Compound, Theory, Remark, Mean Born charge (Hf) [e], Mean Born charge (O) [e], Mean Born charge (Zr) [e]
Zr0.86Hf0.14O2 glass, r2SCAN+rVV10, a learned potential made the glass, 5.11, -2.58, 5.18